With RPBE//r2SCAN+rVV10, we obtain for the reaction CF3C2H4SH → C3H4F3S* + H* (by C-H scission) on bare (0001) face of ruthenium (in-plane cell area 1.01 nm²) (remark: not checked against measurements) a reaction energy with the products still adsorbed and the surface annealed, referenced to the separated reactants of -0.57 eV. Calculations on the elementary step NH₂* → NH* + H* on NH-precovered Mo(110) (12.5 NH/nm²) (slab cell with a surface area of 1.12 nm²) with rev-vdW-DF2 (remark: not checked against measurements; the layer rearranges into a higher form than its reference, and a lower one may exist) yield a surface reaction energy ΔE, each adsorbate in its own cell of -0.35 eV.